Simulation summary

Q: What does HSE06, as a correction to r2SCAN+rVV10 give for a (0001)-oriented surface of BiTiRuO6 in P312?
A: The IP_HSE06 is 5.12 eV and the HSE06 electron affinity is 3.77 eV.

Task: estimate the r2SCAN result for HfTi2N3 in C2/m.
Answer: elastic shear modulus 179 GPa and Young's modulus 443 GPa

Task: estimate the HSE06 result for BaTa2Se4 in Pbcm (carriers: electrons).
Answer: smallest HSE06 direct gap between the first and second conduction bands near the band edge (up to 5 eV) 0.00 eV

In experiments on MgO (Fm-3m), the static permittivity is 9.8 (bulk).
Task: estimate the r2SCAN result for MgO (magnesium oxide) in P63/mmc.
Answer: static dielectric constant ε_0 9.9

Q: What does derived from HSE06, and from the study of doping limits (r2SCAN+rVV10, against HSE06's band edges) give for NaLiMg4Ga2Te8 in P-42m?
A: The Fermi energy range ΔE_F between the two doping limits is 0.64 eV.

Q: What does r2SCAN+U give for Ni13Ir2O16 in R-3m?
A: The maximum atomic magnetic moment μ_max is 1.70 Bohr magnetons, the spontaneous magnetization is 0.08 T and the FM stabilisation energy against the most favourable competing order is -88 meV per magnetic atom.

Task: estimate the HSE06 result for Ba4Nb3F20 in Cc.
Answer: calculated direct band gap 1.96 eV

Task: estimate the r2SCAN result for LaIn3 in Pm-3m.
Answer: total magnetic moment per atom 0.00 μB per atom

Q: What does HSE06 give for SrTeI6 in R-3?
A: The calculated direct band gap is 2.39 eV and the calculated band gap including spin-orbit coupling is 2.01 eV.

Task: estimate the r2SCAN+rVV10 result for NaLiAc2O2Te2 in Pccm.
Answer: total magnetic moment per atom 0.00 μB per atom

Q: What does r2SCAN+rVV10 give for BaMn2Bi2 in I4/mmm?
A: The E_form is -0.54 eV/atom.

Q: What does r2SCAN give for Cr3Se5 in P2/m?
A: The total magnetic moment per atom is 0.00 μB per atom.